Calculated properties

the aqueous cleavage of the Ge-Si bond of GeH-Si at a corner of a ten-atom cage cut from silicon and capped with H, as on a (111) face, with Si elsewhere (a cluster model of SiGe) by HF2⁻ (3 further explicit waters, etchant at 1 mol/L, direct path with no adduct) was studied in ωB97M-V/C-PCM//B3LYP-D4 (remark: this method missed its lab check; the change with temperature is unreliable; ωB97M-V's barriers for Ge and SiGe are far above those from measured etch rates), where its log10 of the per-bond transition state theory rate in s⁻¹ at 80 °C in 1 M etchant equals -14.6.
Within PBE0-D3(BJ)/SMD//B3LYP-D4, Ge-H bond cleavage in Ge(SiH3)2F-H (SiGe cluster model) by aqueous HF (3 extra explicit H2O, [etchant] = 1 M, associative pathway) (remark: this method missed its lab check; the change with temperature is unreliable; ωB97M-V's barriers for Ge and SiGe are far above those from measured etch rates) is found to have a log10 of the per-bond transition state theory rate in s⁻¹ at 80 °C in 1 M etchant of -5.5.
Within LC-ωPBE-D3(BJ)/SMD//B3LYP-D4, HF attack on a Ga(OH)2(H2O)-OGa(OH)2(H2O) cluster representing Ga2O3 with Ga–O bond rupture in aqueous medium (explicit solvation by 3 further H2O, 1 mol dm⁻³ etchant, mechanism in which the metal first coordinates the new ligand) (remark: this method missed its lab check; the change with temperature is unreliable; the metal has fewer neighbors than in many solids, so may react far more easily than its film; the metal may hold too few waters; ωB97M-V's barriers on metals are below measured ones; forms with a further bridge, which can be much lower, were left out) is found to have a log10 of the per-bond transition state theory rate in s⁻¹ at 80 °C in 1 M etchant of 7.3.
Within PBE0-D3(BJ)/SMD//B3LYP-D4, the aqueous cleavage of the Si-Cl bond of Si(OSiH3)2(OH)-Cl (a cluster model of SiO2 with leftover Cl) by water (helped by HF) (3 extra explicit H2O, [etchant] = 1 M, associative pathway) (remark: this method missed its lab check; the change with temperature is unreliable) is found to have a log10 of the per-bond transition state theory rate in s⁻¹ at 80 °C in 1 M etchant of 3.5.
the aqueous cleavage of the Ge-O bond of Ge(OH)3-OSiH3 (a cluster model of SiGe's oxide) by HO2⁻ (keeping its O-O bond) (3 extra explicit H2O, [etchant] = 1 M, associative pathway) was studied in LC-ωPBE-D3(BJ)/SMD//B3LYP-D4 (remark: this method missed its lab check; the change with temperature is unreliable), where its log10 of the per-bond transition state theory rate in s⁻¹ at 80 °C in 1 M etchant equals 6.1.
the oxidation of the Si–H bond in the SiGe cluster model SiH2(GeH3)–H by H2O2 in aqueous solution (stepwise oxidative pathway, 1 M etchant, 3 added explicit waters) was studied in r2SCAN-D4/SMD//B3LYP-D4 (remark: this method missed its lab check; the change with temperature is unreliable), where its log10 of the per-bond transition state theory rate in s⁻¹ at 80 °C in 1 M etchant equals -2.3.
the aqueous cleavage of the Si-O bond of Si(OSiH3)2(CH3)-OSiH3 (a cluster model of a low-k organosilicate) by HF with H3O⁺ (3 further explicit waters, etchant at 1 mol/L, its parts already together, direct path with no adduct) was studied in PBE0-D3(BJ)/SMD//B3LYP-D4 (remark: this method missed its lab check; the change with temperature is unreliable), where its common logarithm of the transition-state theory (TST) rate per bond per second with 1 molar pre-associated etchant at 80 °C equals -2.1.
Within PBE0-D3(BJ)/SMD//B3LYP-D4, the aqueous cleavage of the Si-N bond of Si(NH2)(OH)2-NH2 (a cluster model of silicon nitride) by OH⁻ (3 further explicit waters, etchant at 1 mol/L, associative path) (remark: this method missed its lab check; the change with temperature is unreliable; ωB97M-V's Si-N barriers are far below those from measured etch rates) is found to have a log10 of the per-bond transition state theory rate in s⁻¹ at 80 °C in 1 M etchant of 3.7.
Within ωB97M-V/C-PCM//B3LYP-D4, HF attack on a SiH(SiH3)2-GeH3 cluster representing SiGe with Si–Ge bond rupture in aqueous medium (3 extra explicit H2O, [etchant] = 1 M, associative pathway) (remark: this method missed its lab check; the change with temperature is unreliable; ωB97M-V's barriers for Ge and SiGe are far above those from measured etch rates) is found to have a log10 of the per-bond transition state theory rate in s⁻¹ at 80 °C in 1 M etchant of -6.8.
Within DLPNO-CCSD(T)/CBS//B3LYP-D4 plus ωB97M-V/SMD solvation, the aqueous cleavage of the Si-N bond of Si(OH)3-NH2 (a cluster model of silicon nitride) by OH⁻ (4 further explicit waters, etchant at 1 mol/L, associative path) (remark: this method missed its lab check; the change with temperature is unreliable; ωB97M-V's Si-N barriers are far below those from measured etch rates) is found to have a log10 of the per-bond transition state theory rate in s⁻¹ at 80 °C in 1 M etchant of 4.9.
Within ωB97M-V/C-PCM//B3LYP-D4, HCl attack on a Ga(OH)2(H2O)-NH2 cluster representing GaN with Ga–N bond rupture in aqueous medium (explicit solvation by 3 extra waters, 1 molar etchant in preassociated form, bond from metal to entering group formed first) (remark: this method missed its lab check; the change with temperature is unreliable; the metal has fewer neighbors than in many solids, so may react far more easily than its film; the metal may hold too few waters; ωB97M-V's barriers on metals are below measured ones) is found to have a common logarithm of the transition-state theory (TST) rate per bond per second with 1 molar pre-associated etchant at 80 °C of 7.6.
the breaking of the silicon–silicon bond in SiH2(OH)-Si(GeH3)3 (a molecular model of SiGe) by the HF2⁻ ion in water (3 extra explicit H2O, [etchant] = 1 M, associative pathway) was studied in LC-ωPBE-D3(BJ)/SMD//B3LYP-D4 (remark: this method missed its lab check; the change with temperature is unreliable), where its log10 of the per-bond transition state theory rate in s⁻¹ at 80 °C in 1 M etchant equals 1.5.
the aqueous-phase H3O⁺-promoted hydrolysis of the Si–O linkage in a Si(NH2)3-OSiH3 cluster representing silicon oxynitride (3 extra explicit H2O, [etchant] = 1 M, associative pathway) was studied in PBE0-D3(BJ)/SMD//B3LYP-D4 (remark: this method missed its lab check; the change with temperature is unreliable; probably overstates the barrier, as another protonated group would leave first), where its log10 of the per-bond transition state theory rate in s⁻¹ at 80 °C in 1 M etchant equals -2.5 and its log10 of the per-bond transition state theory rate in s⁻¹ at 160 °C in 1 M etchant equals 0.2.
Ge-Si bond breaking by H2O in the water-solvated GeH(OH)2-SiH3 cluster model of SiGe (3 additional explicit water molecules, pure water, direct pathway without an adduct) was studied in PBE0-D3(BJ)/SMD//B3LYP-D4 (remark: this method missed its lab check; the change with temperature is unreliable; ωB97M-V's barriers for Ge and SiGe are far above those from measured etch rates), where its log10 of the reaction rate per bond in 1/s from the Eyring equation for pure water at 80 °C equals -11.6 and its log10 of the reaction rate per bond in 1/s from the Eyring equation for pure water at 160 °C equals -8.7.
Within ωB97M-V/C-PCM//B3LYP-D4, the aqueous cleavage of the Ge-H bond of GeH2(GeH3)-H (a cluster model of germanium) by F⁻ (3 further explicit waters, etchant at 1 mol/L, direct path with no adduct) (remark: this method missed its lab check; the change with temperature is unreliable; ωB97M-V's barriers for Ge and SiGe are far above those from measured etch rates) is found to have a log10 of the per-bond transition state theory rate in s⁻¹ at 80 °C in 1 M etchant of -14.4.
Within ωB97M-V/C-PCM//B3LYP-D4, the aqueous cleavage of the Si-N bond of Si(NH2)F2-NH2 (a cluster model of silicon nitride) by H3PO4 (3 further explicit waters, etchant at 1 mol/L, associative path) (remark: this method missed its lab check; the change with temperature is unreliable; ωB97M-V's Si-N barriers are far below those from measured etch rates) is found to have a log10 of the per-bond transition state theory rate in s⁻¹ at 80 °C in 1 M etchant of 4.2 and a log10 of the per-bond transition state theory rate in s⁻¹ at 160 °C in 1 M etchant of 5.6.